Simulation summary

PuFe2 (P63/mmc) was studied in HSE12s (remark: doubtful: the cells may be in different spin or electronic states, so their differences needn't come from the stated change), where its average DOS within approximately ±0.4 eV of the Fermi level equals 0.791 states/eV per atom.
MgLa2CoAu (P4/mmm) was studied in MACE-MPA-0 (machine-learned potential), where its E_form equals -0.26 eV per atom.
Within DFT (PBEsol), NbGaPb4O8 (Cmmm) (at a pressure of 2 GPa) is found to have a m_h* (harmonic average over directions) of 0.419 mₑ.
Within DFT (PBEsol), InAu2Mn (Pmmm) is found to have a crystal density of 13.50 g/cm³, a ⟨d_NN⟩ of 2.832 Å, a unit cell dimension a of 3.684 Å, a b of 4.303 Å, a lattice parameter c of 4.374 Å and a ⟨d⟩ from the In site to its 12 NNs of 2.920 Å.
Within r2SCAN meta-GGA, Al3Ga2PdZn3 (P-62m) (remark: doubtful) is found to have an average DOS within approximately ±0.2 eV of the Fermi level of 0.306 states/eV per atom.
Al3Fe5 (Cmmm) (+1.5% uniaxial deformation along [001], cell otherwise fixed) was studied in BEEF-vdW (remark: doubtful), where its R at 589 nm equals 59.09 %, its n at 589 nm equals 2.844, its k at 589 nm equals 3.610, its n at 193 nm equals 1.885 and its k at 193 nm equals 1.870.
Within HSE06 hybrid DFT, Bi4HgZnRb4Cs4 (C2/m) (at a pressure of 1 GPa) is found to have a distance from cesium to the furthest atom in its first coordination sphere of 4.472 Å and a relative volume change of -8.199 %.
VAuTe2 (R-3m) (at a pressure of 15 GPa) was studied in r2SCAN meta-GGA, where its volume equals 20.4 A^3/atom.